AlN (P6₃/mmc) by WC (remark: doubtful: it includes the strain energy of another functional's geometry) => energy relative to the wurtzite structure 277.2 meV/atom
InN (P-6m2), started as P-6m2 by GFN1-xTB (tight binding) (remark: doubtful: it relaxed to a cell whose proportions differ from the given one's by over 8%) => energy relative to the wurtzite structure 372.1 meV/atom
cubic GaN by r2SCAN+D4 => energy relative to the wurtzite structure 7.34 meV/atom
ZnO (F-43m) by RPBE => energy relative to the wurtzite structure 7.74 meV/atom